Computed values

## amorphous Ga-Zn oxide (Ga:Zn = 5:1), Ga atom (bonded to 5 O; 3.90 Å from the defect) at interstitial H (charge -1; as H on metal; nearest metals Ga at 1.5 Å, Ga at 1.8 Å, Ga at 3.0 Å, Ga at 3.1 Å and Ga at 3.2 Å)
HSE06 on r2SCAN geometries results
remark: such values missed their lab check; a learned potential made the glass; usually not the lowest form at this charge
C_Q(⁷¹Ga): 13.7 MHz

## InGaZnO4 with an amorphous structure, Ga atom (with a share of the trapped electrons; neighbours O at 1.84, 1.91 and 1.91 Å; nearest metal In at 2.64 Å; 1.71 Å from the defect) at an O vacancy holding one H (charge -1; as H on metal; the missing O was bonded to 1 In, 1 Ga and 1 Zn; nearest metals In at 1.6 Å, Ga at 1.7 Å, Zn at 2.5 Å, Zn at 2.7 Å and Ga at 3.7 Å)
LAK on r2SCAN geometries results
remark: such values missed their lab check; a learned potential made the glass; metals trap two of the electrons, and in HSE06 such forms are almost never as stable as charge +1
C_Q(⁷¹Ga): -14.2 MHz
EFG asymmetry parameter η: 0.62

## Ga2O3 with an amorphous structure, Ga atom (bonded to 4 O at 1.80 to 1.89 Å) (the lower in coupling of 2 such), defect-free, melt-quenched sample 3
HSE06 on r2SCAN geometries results
remark: such values missed their lab check; a learned potential made the glass
C_Q(⁷¹Ga): -19.5 MHz

## a-In–Ga–Zn–O with cation ratio In:Ga:Zn = 2:1:1, Ga atom (bonded to 4 O; 3.97 Å from the defect) at an O vacancy holding one H (charge +1; as H on metal; the missing O was bonded to 2 In, 1 Ga and 1 Zn; nearest metals In at 2.1 Å, Zn at 2.2 Å, In at 2.2 Å, Ga at 2.5 Å and Zn at 3.0 Å)
r²SCAN results
remark: such values missed their lab check; a learned potential made the glass; the sign means little, as η is near 1
C_Q(⁷¹Ga): 20.2 MHz
EFG asymmetry parameter η: 0.94